Computed values

Calculations on a (010) film of FeNiB2 (about 7 Å thick (on the ordered crystal's own axes), with Pd for the outermost Fe) with r2SCAN yield a magnetic moment of 0.21 μB/atom.

With revPBE, we obtain for fcc Co(111) surface (4.0 Å film) a magnetic moment of 1.68 μB/atom.

Calculations on a nanosheet of VTiP₂Te₆ (space group C2) (1 layer) with rVV10 yield a magnetic moment of 0.31 μB/atom.

With r2SCAN, we obtain for NiMnNa₄Cl₈ (space group P2/m) a magnetic moment of 0.50 μB/atom.

With PBEsol, we obtain for In₄CuMn (space group I422) (remark: not the ground state) a magnetic moment of 0.39 μB/atom.

With r2SCAN, we obtain for Ge₂NbTiO₈ (space group C222) a magnetic moment of 0.08 μB/atom.

With LDA, we obtain for ZnMnSe₂(112̄0) surface (space group P3m1) (4.0 Å film) a magnetic moment of 1.25 μB/atom.

Calculations on Rh₄Co₃FeSc₄ (space group P2/m) with LDA yield a magnetic moment of 0.29 μB/atom.

With r2SCAN+rVV10, we obtain for a (001)-oriented slab of Ni₂Fe₃ (about 13 Å thick ({100} on the underlying tetragonal axes), with Pd for the outermost Ni) a magnetic moment of 1.91 μB/atom.

Calculations on the (110) surface of L10 NiPt (space group P4/mmm) (9.5 Å film) with vdW-DF-C09 yield a magnetic moment of 0.52 μB/atom.

With LAK, we obtain for ordered Hf₀.₅Zr₀.₅VTe₄ (space group P2/m) a magnetic moment of 0.21 μB/atom.

Calculations on CuCo₄(001) surface (space group Immm) (6.1 Å film) with r2SCAN yield a magnetic moment of 1.46 μB/atom.